- In₂La₄C [I4₁/amd, #141]: r2SCAN meta-GGA ⟨V_Bader⟩(La) 26.0 Å³, ⟨V_Bader⟩(In) 41.1 Å³, ⟨V_Bader⟩(C) 17.1 Å³
- W₂LaRbO₈ [C2/m, #12]: r2SCAN meta-GGA ⟨V_Bader⟩(Rb) 23.8 Å³, ⟨V_Bader⟩(La) 18.2 Å³, ⟨V_Bader⟩(W) 9.1 Å³, ⟨V_Bader⟩(O) 14.5 Å³
- Y3S2 [R-3c]: r2SCAN meta-GGA ⟨V_Bader⟩(Y) 22.6 Å³, ⟨V_Bader⟩(S) 27.7 Å³
- USc₂Cs₃S₆ [C2/m, #12]: r²SCAN+rVV10 ⟨V_Bader⟩(Cs) 33.8 Å³, ⟨V_Bader⟩(Sc) 10.7 Å³, ⟨V_Bader⟩(U) 21.0 Å³, ⟨V_Bader⟩(S) 30.3 Å³
- CrEuGeO₅ [Pbam, #55]: r²SCAN+U ⟨V_Bader⟩(Eu) 14.9 Å³, ⟨V_Bader⟩(Cr) 7.3 Å³, ⟨V_Bader⟩(Ge) 7.2 Å³, ⟨V_Bader⟩(O) 12.3 Å³
- NiPdSe3 [P21/m]: r2SCAN meta-GGA ⟨V_Bader⟩(Ni) 12.2 Å³, ⟨V_Bader⟩(Pd) 18.1 Å³, ⟨V_Bader⟩(Se) 24.2 Å³
- RuCr₂C [R3m, #160]: r2SCAN meta-GGA ⟨V_Bader⟩(Cr) 8.8 Å³, ⟨V_Bader⟩(Ru) 16.3 Å³, ⟨V_Bader⟩(C) 8.9 Å³
- In₂Au₂RhMg₅ [P4/mbm, #127]: r2SCAN meta-GGA ⟨V_Bader⟩(Mg) 6.7 Å³, ⟨V_Bader⟩(Rh) 39.0 Å³, ⟨V_Bader⟩(Au) 33.4 Å³, ⟨V_Bader⟩(In) 30.2 Å³
- HgTl₃Rb₃Cl₈ [R-3m, #166]: r²SCAN+rVV10 ⟨V_Bader⟩(Rb) 27.9 Å³, ⟨V_Bader⟩(Tl) 32.9 Å³, ⟨V_Bader⟩(Hg) 20.2 Å³, ⟨V_Bader⟩(Cl) 33.7 Å³
- CsCl-type HgLu [Pm-3m, #221]: r2SCAN meta-GGA ⟨V_Bader⟩(Lu) 16.2 Å³, ⟨V_Bader⟩(Hg) 31.1 Å³
- NaBrO₄·H₂O [C2/c, #15]: r2SCAN meta-GGA ⟨V_Bader⟩(Na) 8.4 Å³, ⟨V_Bader⟩(H) 2.3 Å³, ⟨V_Bader⟩(Br) 9.5 Å³, ⟨V_Bader⟩(O) 18.8 Å³
- Ni₄Nb₉Ge [I4/mcm, #140]: r2SCAN meta-GGA ⟨V_Bader⟩(Nb) 15.8 Å³, ⟨V_Bader⟩(Ni) 14.4 Å³, ⟨V_Bader⟩(Ge) 17.4 Å³
- La3RuAg2 [P2/m]: r2SCAN meta-GGA ⟨V_Bader⟩(La) 23.4 Å³, ⟨V_Bader⟩(Ru) 27.6 Å³, ⟨V_Bader⟩(Ag) 28.6 Å³
- NpOCl₂ [Immm, #71]: r²SCAN+rVV10 ⟨V_Bader⟩(Np) 18.4 Å³, ⟨V_Bader⟩(O) 17.0 Å³, ⟨V_Bader⟩(Cl) 29.9 Å³
- NbRhLi₄O₆ [C2, #5]: r2SCAN meta-GGA ⟨V_Bader⟩(Li) 2.9 Å³, ⟨V_Bader⟩(Rh) 11.6 Å³, ⟨V_Bader⟩(Nb) 8.7 Å³, ⟨V_Bader⟩(O) 12.8 Å³
- KMgInCl6 [P-31c]: r²SCAN+rVV10 ⟨V_Bader⟩(K) 21.6 Å³, ⟨V_Bader⟩(Mg) 5.5 Å³, ⟨V_Bader⟩(In) 13.5 Å³, ⟨V_Bader⟩(Cl) 33.4 Å³
- MnNi₃Se₈ [R-3m, #166]: r²SCAN+rVV10 ⟨V_Bader⟩(Ni) 10.2 Å³, ⟨V_Bader⟩(Mn) 9.9 Å³, ⟨V_Bader⟩(Se) 24.6 Å³
- RuNaK₂F₆ [P2₁/c, #14]: r2SCAN meta-GGA ⟨V_Bader⟩(K) 18.9 Å³, ⟨V_Bader⟩(Na) 7.4 Å³, ⟨V_Bader⟩(Ru) 12.0 Å³, ⟨V_Bader⟩(F) 14.8 Å³
- VCeO₃ [P2₁/c, #14]: r²SCAN+U ⟨V_Bader⟩(Ce) 16.8 Å³, ⟨V_Bader⟩(V) 7.6 Å³, ⟨V_Bader⟩(O) 11.9 Å³
- CrMn₃O₆ [R-3, #148]: r²SCAN+U ⟨V_Bader⟩(Mn) 8.3 Å³, ⟨V_Bader⟩(Cr) 7.4 Å³, ⟨V_Bader⟩(O) 11.7 Å³
- CuRh₃Y₂Si₄ [P-4m2, #115]: r2SCAN meta-GGA ⟨V_Bader⟩(Y) 14.7 Å³, ⟨V_Bader⟩(Rh) 21.2 Å³, ⟨V_Bader⟩(Cu) 14.0 Å³, ⟨V_Bader⟩(Si) 14.1 Å³
- Ti5Mn [P4/mmm]: r2SCAN meta-GGA ⟨V_Bader⟩(Ti) 15.6 Å³, ⟨V_Bader⟩(Mn) 18.4 Å³
- RhKRb₂F₆ [Fm-3m, #225]: r2SCAN meta-GGA ⟨V_Bader⟩(Rb) 27.0 Å³, ⟨V_Bader⟩(K) 17.0 Å³, ⟨V_Bader⟩(Rh) 11.7 Å³, ⟨V_Bader⟩(F) 15.6 Å³
- Al₃Cu₂La₃ [Cmcm, #63]: r2SCAN meta-GGA ⟨V_Bader⟩(La) 25.0 Å³, ⟨V_Bader⟩(Cu) 22.7 Å³, ⟨V_Bader⟩(Al) 21.3 Å³
- InKBr₃ [P-3, #147]: r²SCAN+rVV10 ⟨V_Bader⟩(K) 22.2 Å³, ⟨V_Bader⟩(In) 21.0 Å³, ⟨V_Bader⟩(Br) 40.4 Å³
- Bi₂Sb₂Te₃ [R-3m, #166]: r²SCAN+rVV10 ⟨V_Bader⟩(Bi) 35.3 Å³, ⟨V_Bader⟩(Sb) 26.5 Å³, ⟨V_Bader⟩(Te) 36.7 Å³
- GaBa₂N [Pnma, #62]: r²SCAN+rVV10 ⟨V_Bader⟩(Ba) 29.6 Å³, ⟨V_Bader⟩(Ga) 36.7 Å³, ⟨V_Bader⟩(N) 17.5 Å³
- Chevrel phase Mo₆CeS₈: r2SCAN meta-GGA ⟨V_Bader⟩(Ce) 20.5 Å³, ⟨V_Bader⟩(Mo) 13.3 Å³, ⟨V_Bader⟩(S) 22.4 Å³
- In₃AgY₂ [P3m1, #156]: r2SCAN meta-GGA ⟨V_Bader⟩(Y) 17.9 Å³, ⟨V_Bader⟩(Ag) 26.0 Å³, ⟨V_Bader⟩(In) 29.1 Å³
- Cu₄PdSc [F-43m, #216]: r2SCAN meta-GGA ⟨V_Bader⟩(Sc) 10.4 Å³, ⟨V_Bader⟩(Pd) 18.9 Å³, ⟨V_Bader⟩(Cu) 12.8 Å³
- Zn₂Ag₄Y₃ [C2/m, #12]: r2SCAN meta-GGA ⟨V_Bader⟩(Y) 16.6 Å³, ⟨V_Bader⟩(Ag) 25.3 Å³, ⟨V_Bader⟩(Zn) 19.8 Å³
- Ba2AgAu2 [Immm]: r2SCAN meta-GGA ⟨V_Bader⟩(Ba) 28.2 Å³, ⟨V_Bader⟩(Ag) 28.7 Å³, ⟨V_Bader⟩(Au) 32.1 Å³